Calculated properties

Calculations on Ir1 Sc2 Ti3 (R-3m, No. 166) with DFT (PBEsol) yield an average DOS within approximately ±0.2 eV of the Fermi level of 1.822 states/eV per atom, a spin polarisation in the vicinity of the Fermi level of 5.55 %, a G_Hill of 33.35 GPa, an isotropic Young's modulus in the Voigt–Reuss–Hill (VRH) scheme of 91.32 GPa, a C11 of 153.2 GPa and a C12 of 93.73 GPa.

With PBEsol+SOC, we obtain for CaCuTeF (P4/nmm) (+1.5% biaxial strain in the (001) plane) (remark: without LO-TO splitting) a highest phonon wavenumber at q = 0 (without LO–TO splitting) of 272 cm⁻¹.

Calculations on Ba3Mg4O7 (Immm) with r²SCAN+D4 yield a V/N of 16.4 Å³/atom.

Calculations on Cr1 Ti2 (Cmcm, No. 63) (-1% (001) biaxial strain) with hybrid DFT (HSE06) yield a calculated band gap of 0.00 eV.